Computed values

formula, space group, functional, result
orthorhombic GaCsO2, #64, r2SCAN meta-GGA, crystallographic density Dx 5.06 g/cm^3; energy relative to competing phases -134 meV atom⁻¹; energy of cohesion 4.30 eV/atom
cubic PdCoFe2, #225, r2SCAN meta-GGA, maximum on-site magnetic moment 3.24 Bohr magnetons; magnetization 1.95 T; magnitude of the spin polarization at the Fermi level 79 %; E(lowest non-FM order) − E(FM) 145.1 meV per magnetic atom